First-principles data

Compound	Space group	System	Functional	Remark	Result
alpha-quartz SiO$_{2}$	#154	defect pair of H in an interstitial position and a Hf dopant on a Si site, net spin 1 μB at charge 0 and 0 μB at charge -1, in a metastable form at charge 0	r2SCAN	one charge is never the lowest (negative U); such energies were too low in their lab check	classical (Franck-Condon) emission energy for radiative electron capture at charge 0 0.44 eV; optical ionization energy (vertical) for electron detrapping from charge -1 5.37 eV; vertical emission energy for radiative hole capture at charge state -1 1.24 eV; vertical excitation energy from the VBM to the defect level, initial charge state 0 6.17 eV
m-HfO$_{2}$	-	P dopant on a Hf site, net spin 1 μB at charge 0 and 0 μB at charge -1	DD-r2SCAN	one charge is never the lowest (negative U); the host also self-traps holes; such values missed their lab check	vertical emission energy for radiative hole capture at charge state -1 1.90 eV; vertical excitation energy from the VBM to the defect level, initial charge state 0 4.70 eV
wurtzite GaN	P63mc	Li on Ga's site next to a vacancy of N, net spin 0 μB at charge +1 and 1 μB at charge 0	HISS	one charge is never the lowest (negative U); such values missed their lab check	classical (Franck-Condon) emission energy for radiative electron capture at charge +1 1.11 eV; optical ionization energy (vertical) for electron detrapping from charge 0 3.25 eV; vertical emission energy for radiative hole capture at charge state 0 0.81 eV; vertical excitation energy from the VBM to the defect level, initial charge state +1 2.95 eV
4H-SiC	#186	Au in an interstitial position, net spin 0 μB at charge +1 and 1 μB at charge 0, in a metastable form at charge +1	DD-r2SCAN	one charge is never the lowest (negative U); such values missed their lab check	classical (Franck-Condon) emission energy for radiative electron capture at charge +1 0.66 eV; optical ionization energy (vertical) for electron detrapping from charge 0 2.15 eV; vertical emission energy for radiative hole capture at charge state 0 1.36 eV; vertical excitation energy from the VBM to the defect level, initial charge state +1 2.84 eV
diamond cubic Si	-	Sb–vacancy pair (E center), net spin 0 μB at charge +1 and 1 μB at charge 0	r2SCAN	the spin is unsure; such energies were too low in their lab check	classical (Franck-Condon) emission energy for radiative electron capture at charge +1 0.66 eV; vertical excitation energy from the VBM to the defect level, initial charge state +1 0.11 eV
bixbyite In$_{2}$O$_{3}$	-	Fe dopant on an In site, on the In site with 6 O neighbours at a mean 2.18 Å, net spin 3 μB at charge +2 and 4 μB at charge +1, in a metastable form at charge +1	r2SCAN	a lower electronic state was found; such energies were too low in their lab check	classical (Franck-Condon) emission energy for radiative electron capture at charge +2 0.30 eV
β-Si$_{3}$N$_{4}$	-	Si interstitial, net spin 1 μB at charge -3 and 0 μB at charge -4, in a metastable form at charge -3	DD-r2SCAN	an unsure charge correction; such values missed their lab check	classical (Franck-Condon) emission energy for radiative electron capture at charge -3 0.24 eV; optical ionization energy (vertical) for electron detrapping from charge -4 2.41 eV; vertical emission energy for radiative hole capture at charge state -4 4.55 eV; vertical excitation energy from the VBM to the defect level, initial charge state -3 6.72 eV
β-Ga2O3	C2/m	Ag on Ga's site, on the Ga site with 6 O neighbours at a mean 2.00 Å, net spin 2 μB at charge 0 and 1 μB at charge -1	DD-r2SCAN	the host also self-traps holes; such values missed their lab check	vertical emission energy for radiative hole capture at charge state -1 1.86 eV; vertical excitation energy from the VBM to the defect level, initial charge state 0 3.97 eV
zincblende SiGe	#216	silicon divacancy, an ordered alloy, net spin 1 μB at charge +1 and 0 μB at charge 0	DD-r2SCAN	the same atoms are lower as another defect; it has rearranged away from the named sites; the spin is unsure; may be a broken-symmetry spin state; such values missed their lab check	classical (Franck-Condon) emission energy for radiative electron capture at charge +1 0.98 eV; vertical excitation energy from the VBM to the defect level, initial charge state +1 0.12 eV
InGaZnO4	P2/m	vacancy of Ga, with its cations ordered, net spin 1 μB at charge -2 and 0 μB at charge -3	HISS	one charge is never the lowest (negative U); the same atoms are lower as another defect; such values missed their lab check	classical (Franck-Condon) emission energy for radiative electron capture at charge -2 0.34 eV; optical ionization energy (vertical) for electron detrapping from charge -3 3.11 eV; vertical emission energy for radiative hole capture at charge state -3 0.93 eV; vertical excitation energy from the VBM to the defect level, initial charge state -2 3.70 eV
baddeleyite (ZrO$_{2}$)	-	F in an interstitial position, net spin 2 μB at charge +1 and 1 μB at charge 0, in a metastable form at charge 0	HISS	the same atoms are lower as another defect; such values missed their lab check	classical (Franck-Condon) emission energy for radiative electron capture at charge +1 3.23 eV
HfZrO4	Pc	Mn on Hf's site, net spin 4 μB at charge -1 and 5 μB at charge -2	HSE06	such energies were too low in their lab check	classical (Franck-Condon) emission energy for radiative electron capture at charge -1 1.37 eV; optical ionization energy (vertical) for electron detrapping from charge -2 4.30 eV